We ran r2SCAN ΔSCF on r2SCAN+rVV10 geometries on a Si atom (bonded to 4 H, and to O of the surface) of intact adsorbed SiH4 on clean monoclinic HfO2(-111) slab (at a coverage of 0.76/nm²) (remark: not checked against measurements; at best metastable, as a reacted form is lower) and found that its core-level Si 2p3/2 binding-energy shift (relative to Si bonded to 4 H in gaseous SiH4) is -1.33 eV, its initial-state part of the Si 2p3/2 shift (relative to Si bonded to 4 H in gaseous SiH4) is 0.57 eV and its final-state (screening) part of the Si 2p3/2 shift (relative to Si bonded to 4 H in gaseous SiH4) is -1.90 eV.